Simulation summary

formula & symmetry & case & functional & remark & result \\
\hline
amorphous HfO2 with 6.7 OH per nm², then modified (OH replaced by F: 5.0 per nm²) & - & recoil ejection of HfF from the surface, kick along the outward normal to the group HfF as a whole with ligands that it shared with its neighbours, which has 5 Hf-O and 1 F-Hf bonds to the surface and whose Hf lies 4.36 Å below the highest atom, 1.19 nm² cell at 0 K, one trajectory after a recoil of 26.71 eV, the departing fragment being the kicked atoms with any ligands that hung on them, less any that have broken away & r2SCAN molecular dynamics & may be off, as the trajectory didn't conserve energy well; a learned potential made the glass & kinetic energy of the leaving fragment in the normal direction, t = 94.3 fs 7.65 eV; kinetic energy of the leaving fragment in the normal direction, t = 112.3 fs 5.91 eV; kinetic energy of the leaving fragment in the normal direction, t = 136.3 fs 5.23 eV; kinetic energy of the leaving fragment in the normal direction, t = 157.3 fs 4.80 eV; kinetic energy of the leaving fragment in the normal direction, t = 181.3 fs 3.81 eV; kinetic energy of the leaving fragment in the normal direction, t = 211.3 fs 3.12 eV \\
wurtzite aluminum nitride & P63mc & magnesium–titanium complex (Mg_{Al}–Ti_{Al}), charge -1, spin 1/2, about Cs symmetry, nucleus: N with 2 Al at 1.84 Å, 1 Ti at 1.90 Å and 1 Mg at 2.07 Å, 1.9 Å from the atom with the most spin & PBEsol on HSE06 geometries & - & ¹⁴N isotropic hyperfine coupling constant -3.08 MHz; ¹⁴N dipolar HFCC A_dip (A∥ = A_iso + 2A_dip) -0.45 MHz; quadrupolar coupling constant C_Q for nitrogen-14 -0.75 MHz; Voronoi spin population of the atom -0.007 electrons \\